DFT results

cubic antiperovskite Ca$_{3}$SnO, (111) in-plane biaxial strain of -0.75%
functional: optB88-vdW
lowest ω$_{opt}$(Γ) (< 0 if imaginary): 111.6 cm^-1

trigonal MgNi$_{3}$Ag$_{2}$ intermetallic (No. 164), in the unit cell of MgPd$_{3}$Ag$_{2}$
functional: DFT (r2SCAN)
lowest ω$_{opt}$(Γ) (< 0 if imaginary): 58.78 cm^-1

monoclinic POFCl$_{2}$ (No. 14), at 6 GPa
functional: rVV10
lowest ω$_{opt}$(Γ) (< 0 if imaginary): 65.22 cm^-1

tetragonal Pd$_{6}$Au$_{2}$CdAg$_{3}$ intermetallic (No. 107)
functional: SevenNet-0 (machine-learned potential)
lowest ω$_{opt}$(Γ) (< 0 if imaginary): 52.07 cm^-1

monoclinic vanadium tantalum germanide VTaGe$_{4}$ (No. 12), at 20 GPa
functional: hybrid DFT (HSE06)
lowest ω$_{opt}$(Γ) (< 0 if imaginary): 161.2 cm^-1

In2Al2AsSb3 (P-4m2)
functional: DFT (LDA)
lowest ω$_{opt}$(Γ) (< 0 if imaginary): 35.24 cm^-1

tetragonal Sc$_{2}$CuIn intermetallic (No. 123), at 1 GPa
functional: DFT (r2SCAN)
lowest ω$_{opt}$(Γ) (< 0 if imaginary): 109.6 cm^-1

hexagonal PtCu$_{5}$ intermetallic (No. 189)
functional: PET-OMat-S (machine-learned potential)
lowest ω$_{opt}$(Γ) (< 0 if imaginary): 96.37 cm^-1

tetragonal hafnium tin oxide HfSnO$_{4}$ (No. 141)
functional: BEEF-vdW
lowest ω$_{opt}$(Γ) (< 0 if imaginary): 73.25 cm^-1

Zr2RuIn (P4/mmm), on the lattice of Zr2FeIn
functional: hybrid DFT (HSE06)
remark: doubtful: it relaxed to a cell whose proportions differ from the given one's by over 8%
lowest ω$_{opt}$(Γ) (< 0 if imaginary): 96.90 cm^-1

Sr2Mg2HfScPd4 (C222)
functional: DFT (r2SCAN)
lowest ω$_{opt}$(Γ) (< 0 if imaginary): 74.01 cm^-1

tetragonal lead gold oxide Pb$_{5}$Au$_{2}$O$_{8}$ (No. 139), in the unit cell of Ba$_{5}$Au$_{2}$O$_{8}$
functional: MACE-MPA-0 (machine-learned potential)
lowest ω$_{opt}$(Γ) (< 0 if imaginary): -58.48 cm^-1